First-principles data

Calculations on KLi₆ZrO₆ [R-3m, rhombohedral] with r²SCAN yield a number of 3p electrons per potassium atom in filled states of 6.0, a centre of gravity of the occupied K 3p states with respect to the Fermi energy of -12.52 eV, a number of 4d electrons per zirconium atom in filled states of 1.8, a centre of gravity of the occupied Zr 4d states with respect to the Fermi energy of -2.47 eV, a number of 2p electrons per oxygen atom in filled states of 5.2 and a centre of gravity of the occupied O 2p states with respect to the Fermi energy of -1.42 eV.
Calculations on Ti₃NiRu₂ [P4/mmm, tetragonal] with r²SCAN yield a number of 3d electrons per titanium atom in filled states of 2.8, a centre of gravity of the occupied Ti 3d states with respect to the Fermi energy of -2.55 eV, a number of 3d electrons per nickel atom in filled states of 8.7, a centre of gravity of the occupied Ni 3d states with respect to the Fermi energy of -2.71 eV, a number of 4d electrons per ruthenium atom in filled states of 7.4 and a centre of gravity of the occupied Ru 4d states with respect to the Fermi energy of -3.08 eV.
Calculations on GdYbSe₃ [Cmcm, orthorhombic] with r2SCAN+rVV10 yield a number of 4p electrons per selenium atom in filled states of 4.6 and a centre of gravity of the occupied Se 4p states with respect to the Fermi energy of -2.05 eV.
Calculations on Ra2InSbO6 [Fm-3m] with r²SCAN yield a number of 5s electrons per indium atom in filled states of 0.5, an occupied In 5s band center relative to the valence band maximum of -5.61 eV, a number of 5p electrons per indium atom in filled states of 0.8, an occupied In 5p band center relative to the valence band maximum of -3.87 eV, a number of 5s electrons per antimony atom in filled states of 0.7 and an occupied Sb 5s band center relative to the valence band maximum of -7.65 eV.